With a search for hops corrected in HSE06 (with a learned potential, which alone relaxed some or all structures), we obtain for LiFeO2 (space group Pna21) a migration barrier for Li by vacancies along the easiest path, by HSE06 of 0.70 eV.